First-principles data

amorphous SiO2 of ordinary density, built by bond switching, reaction Si-O + HCl → Si-Cl + H-O of one molecule with one Si-O bond, at one 1.63 Å bond picked for a low product, with the attacked Si bonded to 4 O, and the leaving O to 2 Si at an angle of 130° to the bond by PBE0-D3(BJ) on r2SCAN+rVV10 geometries (remark: not checked against measurements; the glass is a bond-switching model) => energy of the molecule beside the bond before it reacts (relative to the free gas and the empty glass) -0.30 eV
a shorted capacitor of tetragonal (P4mm) BaTiO3 (001) between Pd(001) electrodes, 17 cation planes thick, ending in BaO, fcc Pd strained to fit the film, abrupt single-domain model by PBEsol in Quantum ESPRESSO on r2SCAN+rVV10 geometries (remark: the same calculation in HSE06 missed its lab check) => electron barrier (interface that the polarization points away from) 1.04 eV, electron barrier (interface that the polarization points toward) 0.82 eV, hole barrier (interface that the polarization points away from) 0.78 eV, hole barrier (interface that the polarization points toward) 1.00 eV
a-InGaZnO (In:Ga:Zn = 3:1:1), Zn atom (neighbours O at 2.04, 2.05, 2.05 and 2.27 Å; H at 1.92 Å; nearest metal In at 3.13 Å; 1.92 Å from the defect) at interstitial H (charge -1; as H on metal; nearest metals Zn at 1.9 Å, In at 1.9 Å, In at 2.1 Å, In at 3.1 Å and In at 3.2 Å) by LAK on r2SCAN geometries (remark: such values missed their lab check; a learned potential made the glass; usually not the lowest form at this charge; includes a lasting rearrangement of the glass) => quadrupole coupling C_Q of ⁶⁷Zn 20.1 MHz, field-gradient asymmetry η 0.66
amorphous indium-zinc oxide (1:1 In:Zn), O atom (bonded to 4 In; 3.73 Å from the defect) at interstitial H (charge -1; as H on metal; nearest metals In at 1.9 Å, Zn at 2.0 Å, In at 2.2 Å, In at 3.0 Å and In at 3.4 Å) by HSE06 on r2SCAN geometries (remark: such values missed their lab check; a learned potential made the glass; usually not the lowest form at this charge; includes a lasting rearrangement of the glass) => quadrupole coupling C_Q of ¹⁷O 3.17 MHz
reaction Pt(CH3)3(Cp)* → Pt(CH3)2(Cp)* + CH3* on Si-terminated PtSi(011) (axes b < a < c) precovered with 5.7 Cl per nm², surface cell area 1.58 nm² by RPBE//rev-vdW-DF2 (remark: the surface itself rearranges; the reactant is unbound in this method, so this means little) => activation barrier from the adsorbed reactant 1.66 eV
AlN, Ge_Al-Sc_Al complex, charge 0, spin 1/2, about C1 symmetry, nucleus: Ge with 4 N at 1.89 to 1.97 Å, part of the defect and with the most spin by HSE06 (remark: this charge is never the stable one) => quadrupole coupling eQVzz/h of ⁷³Ge -16.6 MHz, field-gradient asymmetry η 0.61, net spin on the atom (in its Voronoi cell) 0.239 electrons, net s spin on the atom (in its PAW sphere) 0.041 electrons, net p spin on the atom (in its PAW sphere) 0.058 electrons, net d spin on the atom (in its PAW sphere) 0.025 electrons
ZrSiO4 (I41/amd), Pd migration by the interstitial mechanism, path: the lowest for long-range travel along one line, charge 0 by r2SCAN (remark: not checked against measurements) => migration barrier 0.06 eV
beta-Si3N4, Ti_Si-V_N complex, minimum-energy configuration at every charge state by r2SCAN (remark: not checked against measurements) => lowest principal value of the elastic dipole (positive if it expands the crystal) (charge -1, Fermi level at the valence band top) 0.4 eV, middle principal value of the elastic dipole (positive if it expands the crystal) (charge -1, Fermi level at the valence band top) 6.6 eV, highest principal value of the elastic dipole (positive if it expands the crystal) (charge -1, Fermi level at the valence band top) 10.2 eV
Sb2Te3, knocked-on tellurium atom, tetradymite structure, primary knock-on with 6 Sb bonds, 140 atoms at 0 K, r2SCAN+rVV10 cell, initial momentum along [0.66 -1 0.34 -0.02], 48° from the nearest bonded neighbour, 0.9 Å impact parameter on the Te atom 4.2 Å ahead by r2SCAN molecular dynamics (remark: not checked against measurements; from the kinematics of one head-on collision with a free atom) => minimum Xe ion energy to give the threshold recoil (for any lasting damage) 15.0 eV, minimum electron energy to give the threshold recoil (for any lasting damage) 563 keV
W(110)/a-HfO2/W(110) stack with 6.2 extra O atoms per nm², W atom (bonded to 1 N at 2.08 Å, 1 O at 2.37 Å and 6 W at 2.65 to 3.23 Å; bonded to the added N; in the electrode's outer plane) at N on O's site (1.3 Å outside the electrode's outer plane) in a stack by LAK ΔSCF on r2SCAN geometries (remark: atoms' shifts narrowly missed their lab check; one small model of the interface; the stack has a lower, rebuilt form) => core-level W 4f7/2 binding energy (from the Fermi level, calibrated to one measured line) 31.44 eV, core-level W 4f binding-energy shift (relative to the mean line inside the electrode without the defect) 0.29 eV
RhAl (Pm-3m), Cu_Al, element-rich limits at μ_i = μ_i(pure element) or where a vacancy formation energy reaches zero, other compounds neglected by r2SCAN (remark: not checked against measurements) => solution energy (Rh-rich, Cu from bulk Cu) -0.68 eV, solution energy (Al-rich, Cu from bulk Cu) 1.10 eV
HfO2(-111) (monoclinic, hydroxylated, terminal OH 2.3/nm², bridging OH 2.3/nm²), band of the O-H stretch of OH bonded to Hf (one mode per cell) at the reacting site before the step O-H* + SiCl4 → O-SiCl3* + HCl, cell area 1.3 nm² by r2SCAN+rVV10 (remark: not checked against measurements) => infrared intensity (per cell, field normal to the surface) 13 km/mol
the transition state of the gas-phase ligand exchange Ir(acac)(CO)2 + TiCl4 → IrCl(CO)2 + Ti(acac)Cl3, singlet path, step 2 of 2; acac: acetylacetonate by ωB97X-D3(BJ) => magnitude of the imaginary frequency 80 cm-1, Ir-Cl distance (additional bond between the two reactants) 2.68 Å, Ir-Cl Mayer bond order (additional bond between the two reactants) 0.26, total Hirshfeld charge on the first reactant's atoms 0.23 e
CuAu-type In0.5Ga0.5As, Ag_Ga, In and Ga in alternate (001) planes (the real alloy is mostly random), charge 0, atom: As with 1 Ga at 2.42 Å, 1 Ag at 2.56 Å and 2 In at 2.61 Å, 2.6 Å from the defect by r2SCAN ΔSCF (remark: such values missed their lab check; the ground state's spin is unsure; one k-point can split like atoms by about 0.3 eV; less sure, as charge may have moved towards the hole) => core-level As 3d binding-energy shift (relative to the perfect crystal) -0.46 eV, final-state (screening) part of the As 3d shift (relative to the perfect crystal) -0.21 eV
pristine (110) facet of Cu, ordered monolayer of the thiol C10H5F17S (R-SH → RS* + ½ H2, R = 1H,1H,2H,2H-perfluorodecyl), 3.72 molecules per square nanometre, with 2 in the computational cell by rev-vdW-DF2 (remark: this kind of calculation missed its lab check; without the metal adatoms that real thiolates bind; such tilts were far too large) => mean tilt of the tails from the surface normal 25.5 degrees
zinc blende GaN with Li on 2.08% of the cation sites and Ti on 4.17% of the cation sites, stress-free, one quasi-random Ga45Ti2LiN48 cell by HSE06 on r2SCAN+rVV10 geometries (remark: not checked against measurements) => highest filled level relative to the wurtzite phase's (aligned at the anions) -0.04 eV, lowest empty level relative to the wurtzite phase's (aligned at the anions) -0.21 eV
H at an interstitial site in amorphous In-Sn oxide (In:Sn = 5:1 at. ratio), Δμ = 0 relative to ½H2, E_F = CBM, sample 2 with 155 atoms by r2SCAN (remark: a learned potential made the glass; the activation energy is too high, to judge by measurements on In-Ga-Zn oxides) => lowest formation energy plus long-range migration barrier (charge +1) -0.62 eV
amorphous indium-gallium oxide (1:2 In:Ga), In atom (bonded to 6 O; 3.50 Å from the defect) at an O vacancy holding one H (charge -1; as H on metal; the missing O was bonded to 3 Ga; nearest metals Ga at 2.0 Å, Ga at 2.0 Å, Ga at 2.6 Å, In at 3.2 Å and Ga at 3.3 Å) by LAK on r2SCAN geometries (remark: such values missed their lab check, which had only other elements; a learned potential made the glass; metals trap two of the electrons, and in HSE06 such forms are almost never as stable as charge +1; the sign means little, as η is near 1) => quadrupole coupling C_Q of ¹¹⁵In -276 MHz
cubic Y2O3 (Ia-3), Al on Y's site, charge -1, spin 1/2, on the Y site with 6 O at a mean 2.28 Å, about C1 symmetry, nucleus: O with 1 Al at 1.85 Å and 3 Y at 2.42 to 2.47 Å, 2.47 Å from the atom with the most spin by DD-PBE0 on HSE06 geometries => isotropic ¹⁷O hyperfine coupling a -20.5 MHz, axial ¹⁷O hyperfine coupling b (A∥ = a + 2b) -2.24 MHz, quadrupole coupling eQVzz/h of ¹⁷O -2.46 MHz, net spin on the atom (in its Voronoi cell) 0.042 electrons
H_i point defect near the interface of a-Al2O3 on a-Si3N4, z = 1.1 Å into a-Si3N4 (z = 0 at interface 2), nearest bonded atoms 1 O at q = +1, 1 Al and 1 Si at q = -1, ε_F = ε_VBM of a-Si3N4, μ set by molecular H2 by HSE06 (remark: one site in one model; its depth differs with its charge; not checked against measurements) => formation energy (charge +1) -0.90 eV
gaseous AsMe2(NiPr2), name: (diisopropylamino)dimethylarsine by ωB97M-V//ωB97X-D3(BJ) => N 2p share of the orbital emptied by vertical ionization 71 %, C 2p share of the orbital emptied by vertical ionization 20 %, C 2s share of the orbital emptied by vertical ionization 4 %, root-mean-square radius of the orbital emptied by vertical ionization 1.7 Å
hydroxylated wurtzite ZnO(0001), OH_br density = 5.6 nm⁻² (br = bridging), reaction O-InEt2* + H2O → O-InEt(OH)* + C2H6 (co-reactant's ligand exchange; following O-H* + InEt3 → O-InEt2* + C2H6; the grafted In is bonded to one O and one OH of the surface), 1.08 nm² surface cell by RPBE//r2SCAN+rVV10 (remark: r2SCAN+rVV10 missed its lab check on barriers; a higher saddle may lie on the way; the barrier may be largely the molecule's release from another site; the polar slab has an unscreened field; the saddle covers only a later part of the step) => activation barrier (from the adsorbed state) 1.43 eV, transition-state energy (relative to the separated reactants) 0.64 eV
surface step Mo(C6H6)2* → Mo(cyclo[CCHCHCHCHCH])(C6H6)* + H* on an Mo(321) surface pre-dosed with 10.8 NH per nm², surface cell area 1.67 nm² by harmonic transition-state theory on RPBE//rev-vdW-DF2 (remark: may be too fast, as any rise to the separated fragments isn't counted) => log10 of the reaction probability per collision from the gas (300 °C, if the layer doesn't block it) -15.9
La2Si2O7 glass, one H2O molecule, at one cell's bottleneck, in a ring of 3 La, 1 Si and 4 O atoms, centred 1.66 Å from the nearest atom of the undisturbed glass, closest contact H to O 1.40 Å, at the transition state by r2SCAN+rVV10 (remark: a learned potential made the glass; bonds of the glass change; for the intact gas, which may also react with the glass) => harmonic wavenumber of the guest with the glass held still (highest mode) 2970 cm-1, harmonic wavenumber of the guest with the glass held still (2nd highest mode) 2660 cm-1, harmonic wavenumber of the guest with the glass held still (3rd highest mode) 1530 cm-1, harmonic wavenumber of the guest with the glass held still (4th highest mode) 1210 cm-1, harmonic wavenumber of the guest with the glass held still (5th highest mode) 1060 cm-1, harmonic wavenumber of the guest with the glass held still (6th highest mode) 810 cm-1
Pbcn-phase HfO2 supercell with substitutional doping of 12.5 Gd per 100 cations and 6.25 F per 100 anions, relaxed lattice parameters and positions (zero stress), one Hf28Gd4O60F4 SQS, no configurational averaging by HSE06 on r2SCAN+rVV10 geometries (remark: not checked against measurements) => energy relative to the polar Pca21 phase 19.2 meV per formula unit
WS2 (P6_3/mmc), 2H polytype, [2-1-10] uniaxial tension, all other stress components zero by r2SCAN+rVV10 (remark: the structure may change to another form before the highest stress) => volume change (at 15.3% tensile strain) 6.7 %, volume change (at 15.6% tensile strain) 6.7 %, volume change (at 15.9% tensile strain) 6.6 %, volume change (at 16.2% tensile strain) 5.6 %, volume change (at 16.6% tensile strain) 5.8 %, volume change (at 16.9% tensile strain) 5.2 %
a bilayer of ZrSSe (S-Zr-Se from the bottom) on SnSe2 in AbC CaB stacking, sites lettered from the bottom, anions in capitals, strained to a common lattice by rev-vdW-DF2 (remark: not checked against measurements) => electrostatic potential step (vacuum above minus below) -191.2 mV
Pd5 on θ-TaN(0001) terminated by a full NH layer in place of the next N, most favorable adsorption geometry found, cluster unreacted with the surface by r2SCAN+rVV10 (remark: this method missed its lab check; the program warned about an electronic state; the slab's magnetism may be an artefact; this method wrongly makes the bulk metal magnetic; an idealized termination) => energy per atom relative to the bulk metal 1.97 eV
HfO2 in the orthorhombic Pbcn structure with 9.38% Al and 9.38% V substitution on the cation sublattice, relaxed lattice parameters and positions (zero stress), one Hf26Al3V3O64 SQS, no configurational averaging by LDA (remark: not checked against measurements) => shortest edge of the pseudocubic cell 4.809 Å, middle edge of the pseudocubic cell 5.051 Å, longest edge of the pseudocubic cell 5.560 Å
near-interface O interstitial in the m-HfO2(001)/a-SiO2 stack, 0.3 Å into the monoclinic HfO2 from interface 2, bonded to 2 O at charge +2, bonded to 2 Hf + 1 Si at charge -2, Fermi level at the VBM of monoclinic HfO2, against O2 molecules by HSE06 (remark: one site in one model; not checked against measurements) => formation energy (charge +2) -1.54 eV, formation energy (charge 0) 0.94 eV, formation energy (charge -1) 3.75 eV, formation energy (charge -2) 5.96 eV
reaction chd* → cyclo[CH2CHCHCHCHCH]* + H* on Rh(111) precovered with 2.5 Me-amd per nm², 1.57 nm² cell, Me-amd: N,N'-dimethylacetamidinate, chd: 1,3-cyclohexadiene by harmonic transition-state theory on rev-vdW-DF2 (remark: this method missed its lab check on clean surfaces' barriers; may be too fast, as any rise to the separated fragments isn't counted) => log10 of the forward rate constant in s⁻¹ (200 °C) 10.5, log10 of the forward rate constant in s⁻¹ (300 °C) 11.0, log10 of the forward rate constant in s⁻¹ (400 °C) 11.3
amorphous indium-gallium oxide (1:5 In:Ga), In atom (bonded to 6 O; to 5 O without the defect; 2.86 Å from the defect) at an O vacancy holding two H (charge +2; as one H on metal and a hydroxyl; the missing O was bonded to 1 In and 2 Ga; nearest metals Ga at 1.8 Å, Ga at 1.9 Å, In at 2.3 Å, Ga at 3.1 Å and Ga at 3.3 Å) by r2SCAN (remark: not checked against measurements; a learned potential made the glass; without the cell's charged background, about 0.2 eV higher per unit of positive charge; with the core hole its sign may differ) => initial-state In 1s binding-energy shift (relative to its element's mean in the defect-free film) -0.03 eV, initial-state In 1s binding-energy shift (relative to the same atom without the defect) -0.22 eV